Computed values

| Compound | Space group | System | Functional | Remark | Result |
|---|---|---|---|---|---|
| NaMoCl$_6$ | R$\bar{3}$ | +2% uniaxial strain along [0001] | PBEsol | - | N(E) within ~0.2 eV of E$_F$ 0.683 states/eV per atom; spin polarization near E$_F$ 99.40 %; largest local magnetic moment (spin contribution) 0.729 μ_B; total energy per atom referenced to zero strain 0.489 meV/atom; uniaxial stress σ (positive in tension) 0.308 GPa |
| MgLaScCd | F$\bar{4}$3m | +2% uniaxial strain along [100] | r2SCAN | - | N(E) within ~0.2 eV of E$_F$ 1.119 states/eV per atom; average band velocity magnitude at E$_F$ 2.548 10⁵ m/s; total energy per atom referenced to zero strain 1.839 meV/atom; uniaxial stress σ (positive in tension) 1.187 GPa |
| Nb$_2$GaC MAX phase | - | +2.4% biaxial strain in the (10-10) plane | LDA | - | N(E) within ~0.2 eV of E$_F$ 0.442 states/eV per atom; total energy per atom referenced to zero strain 17.89 meV/atom; average in-plane stress (tensile positive) 8.462 GPa |
| Ni3C | R-3c | +1% biaxial strain in the (10-10) plane | r2SCAN | - | N(E) within ~0.2 eV of E$_F$ 0.629 states/eV per atom; total energy per atom referenced to zero strain 1.520 meV/atom; average in-plane stress (tensile positive) 2.539 GPa |
| Mo$_3$S$_2$Se$_2$Te$_2$ | P3m1 | - | vdW-DF-cx | - | N(E) within ~0.2 eV of E$_F$ 0.389 states/eV per atom |
| Lu$_3$GaN | Pm$\bar{3}$m | - | SCAN | - | N(E) within ~0.2 eV of E$_F$ 0.343 states/eV per atom |
| Au$_5$Cu | P4/mmm | - | PBEsol | - | N(E) within ~0.2 eV of E$_F$ 0.308 states/eV per atom; Drude plasma energy ħω_p averaged over directions 8.473 eV; free-carrier plasma energy in the ab plane 8.559 eV; ω$_p$ ∥ c 8.299 eV; direction-averaged resistivity scaling figure of merit (ρ$_{0λ}$) 8.655 10⁻¹⁶ Ω m²; resistivity–mean free path product in the basal plane 8.398 10⁻¹⁶ Ω m² |
| BaSrZn$_3$O$_5$ | Amm2 | - | PBEsol | - | N(E) within ~0.2 eV of E$_F$ 0.095 states/eV per atom |
| Ti$_3$Zr$_3$Au$_2$ | R32 | on the lattice of Ti3Nb3Au2 | rev-vdW-DF2 | - | N(E) within ~0.2 eV of E$_F$ 0.910 states/eV per atom |
| HfW$_3$ | P4/mmm | on the lattice of HfNb3 | LDA (VWN) | - | N(E) within ~0.2 eV of E$_F$ 0.980 states/eV per atom; average band velocity magnitude at E$_F$ 4.933 10⁵ m/s |
| Ir$_2$PdGa$_3$ | P4/mmm | - | HSE06 | - | N(E) within ~0.2 eV of E$_F$ 0.200 states/eV per atom; G$_H$ 71.40 GPa; E$_{VRH}$ 192.0 GPa; elastic modulus C$_{11}$ 370.5 GPa; elastic modulus C$_{12}$ 99.24 GPa; elastic modulus C$_{13}$ 170.0 GPa |
| ScIr$_3$ | Pm$\bar{3}$m | on the lattice of TiIr3 | MS2 | - | N(E) within ~0.2 eV of E$_F$ 0.942 states/eV per atom; average band velocity magnitude at E$_F$ 4.270 10⁵ m/s |
| ZrTiVS$_6$ | P3m1 | - | rVV10 | - | N(E) within ~0.2 eV of E$_F$ 0.256 states/eV per atom; spin polarization near E$_F$ 74.10 %; largest local magnetic moment (spin contribution) 1.107 μ_B |
| ZnScZr$_2$ | P4mm | on the lattice of MgScZr2 | PBEsol | - | N(E) within ~0.2 eV of E$_F$ 1.220 states/eV per atom; average band velocity magnitude at E$_F$ 1.959 10⁵ m/s; Drude plasma energy ħω_p averaged over directions 3.021 eV; free-carrier plasma energy in the ab plane 3.207 eV; ω$_p$ ∥ c 2.612 eV; direction-averaged resistivity scaling figure of merit (ρ$_{0λ}$) 16.35 10⁻¹⁶ Ω m² |
| CdCo$_3$O$_4$ | R3m | - | LDA | not the ground state | N(E) within ~0.2 eV of E$_F$ 1.156 states/eV per atom; spin polarization near E$_F$ -79.03 %; largest local magnetic moment (spin contribution) 2.544 μ_B |
| NiCu$_2$Sn | Amm2 | - | AM05 | - | N(E) within ~0.2 eV of E$_F$ 0.440 states/eV per atom |
| Sc2NiAl | P4/mmm | - | PBEsol | - | N(E) within ~0.2 eV of E$_F$ 0.609 states/eV per atom; average band velocity magnitude at E$_F$ 3.554 10⁵ m/s; G$_H$ 43.09 GPa; E$_{VRH}$ 112.3 GPa; elastic modulus C$_{11}$ 146.1 GPa; elastic modulus C$_{12}$ 70.31 GPa |
| Sc$_2$Ag$_2$C | R$\bar{3}$m | - | LDA | - | N(E) within ~0.2 eV of E$_F$ 0.464 states/eV per atom |
| AgPt5 | C2/m | - | r2SCAN+SOC | - | N(E) within ~0.2 eV of E$_F$ 1.123 states/eV per atom |
| Ga$_2$AlP$_2$As | P$\bar{3}$m1 | at 6 GPa | LDA (VWN) | - | N(E) within ~0.2 eV of E$_F$ 0.410 states/eV per atom |
| NbMo | C2/m | - | HSE06 | - | N(E) within ~0.2 eV of E$_F$ 0.533 states/eV per atom |
| Pt$_2$S$_2$SeTe | Pm | - | LAK | - | N(E) within ~0.2 eV of E$_F$ 0.127 states/eV per atom |
| NbZnCu$_4$ | F$\bar{4}$3m | - | HSE06 | - | N(E) within ~0.2 eV of E$_F$ 0.600 states/eV per atom; G$_H$ 54.01 GPa; E$_{VRH}$ 144.0 GPa; elastic modulus C$_{11}$ 186.7 GPa; elastic modulus C$_{12}$ 121.7 GPa; elastic modulus C$_{44}$ 75.95 GPa |
| HfRh$_2$Zn | I4/mmm | on the lattice of TaRh2Zn | LDA | - | N(E) within ~0.2 eV of E$_F$ 0.403 states/eV per atom; average band velocity magnitude at E$_F$ 6.330 10⁵ m/s |
| InSnSe$_3$ | P$\bar{3}$1m | - | PBEsol+D3(BJ) | - | N(E) within ~0.2 eV of E$_F$ 0.057 states/eV per atom |
| Mg$_2$NiCu | Fm$\bar{3}$m | - | HSE06 | - | N(E) within ~0.2 eV of E$_F$ 0.329 states/eV per atom; average band velocity magnitude at E$_F$ 10.46 10⁵ m/s; G$_H$ 36.05 GPa; E$_{VRH}$ 93.97 GPa; elastic modulus C$_{11}$ 100.7 GPa; elastic modulus C$_{12}$ 69.04 GPa |
| BaAgSnSb | Cmcm | - | PBEsol | - | N(E) within ~0.2 eV of E$_F$ 0.366 states/eV per atom |
| β-NbH | - | - | WC | - | N(E) within ~0.2 eV of E$_F$ 0.293 states/eV per atom; average band velocity magnitude at E$_F$ 6.076 10⁵ m/s |
| RuGaGe | F-43m | - | r2SCAN+rVV10 | - | N(E) within ~0.2 eV of E$_F$ 0.529 states/eV per atom; average band velocity magnitude at E$_F$ 7.350 10⁵ m/s; Drude plasma energy ħω_p averaged over directions 7.108 eV; direction-averaged resistivity scaling figure of merit (ρ$_{0λ}$) 7.932 10⁻¹⁶ Ω m² |
| HfNiAs | P6$_3$/mmc | - | MS-PBEl | - | N(E) within ~0.2 eV of E$_F$ 0.579 states/eV per atom |
| Ir$_3$Ga$_2$Al | P4/mmm | - | optB88-vdW | - | N(E) within ~0.2 eV of E$_F$ 0.368 states/eV per atom |
| TaMo$_4$ | I4/m | +3.6% biaxial strain in the (001) plane, other dimensions held | r2SCAN+SOC | - | N(E) within ~0.2 eV of E$_F$ 0.476 states/eV per atom; total energy per atom referenced to zero strain 73.42 meV/atom; average in-plane stress (tensile positive) 18.77 GPa |